| Crystal | System | Theory | Remark | Relative energy E_rel (zero at the mean of the two neighboring charge states, positive for a never-stable form) [eV] |
|---|---|---|---|---|
| amorphous In-Ga-Zn oxide (In:Ga:Zn = 3:1:2) | O vacancy (charge +1; the missing O was bonded to 3 In and 1 Zn; nearest metals Zn at 1.7 Å, In at 2.1 Å, In at 2.4 Å, In at 2.7 Å and In at 3.4 Å) | hybrid DFT (HSE06) | not checked against measurements; a learned potential made the glass; it may ionize in a larger cell | 0.67 |